The reaction Zr-O-H* + LaCp3 → Zr-O-La(C5H5)2* + CpH (next cycle's ligand exchange; following O-H* + ZrCl4 → O-ZrCl3* + HCl and then O-ZrCl3* + H2O → O-ZrCl2(OH)* + HCl and then O-ZrCl2(OH)* + H2O → O-ZrCl(OH)2* + HCl and then O-ZrCl(OH)2* + H2O → O-Zr(OH)3* + HCl; the grafted Zr is bonded to one O and one OH of the surface) on (101) surface of α-cristobalite SiO₂ with 4.9 Q³ silanols per nm² (1.63 nm² surface cell) was studied in r2SCAN+rVV10 (remark: not checked against measurements), where its energy of adsorption of the unreacted species (exothermic taken as negative) equals -1.53 eV, its ΔE_rxn (separated reactants → separated products) equals -0.55 eV, its ΔE_rxn (separated reactants → separated products, best site found) equals -0.80 eV, its reaction energy ΔE from non-interacting reactants to adsorbed products, desorption not included equals -1.43 eV and its energy change on desorption of the product molecule (adsorbed → gas) equals 0.88 eV.